Computed values

MgZn2Se3 (Cc); G₀W₀@r2SCAN (with r2SCAN's spin-orbit coupling added); calculated direct QP gap (G₀W₀+SOC) 3.21 eV; calculated energy difference between the lowest direct and fundamental quasiparticle gaps (G₀W₀ including spin–orbit coupling) 0.00 eV
Sr4Au3Zn (Pmm2); r²SCAN; heat of formation -0.7 eV per atom
LaMg3Ru (Pnma), (101)-oriented surface, slab: large; the study of adsorption in BEEF-vdW (on RPBE's structures); standard deviation of the chlorine adsorption energy over the BEEF-vdW ensemble 0.28 eV
V2Pd3 (I4/mmm); r²SCAN; magnetic moment per atom 0.0 μ_B/atom
ZnBeO2 (I-42d); HSE; calculated energy gap 4.6 eV
CaMg3Si4O12 (C2); G₀W₀@r2SCAN; calculated direct QP gap (G₀W₀+SOC) 8.30 eV; calculated energy difference between the lowest direct and fundamental quasiparticle gaps (G₀W₀ including spin–orbit coupling) 0.00 eV
La2O2Se (P-3m1); r2SCAN+rVV10; incompressibility 101 GPa
ordered Mg0.2Hg0.8Se (I-4m2), H interstitial (H_{i}); the study of a defect in HSE06 (with r2SCAN+rVV10's lattice and size correction); formation energy of interstitial H⁺ at the valence band maximum (HSE06, relative to H2 gas) 0.47 eV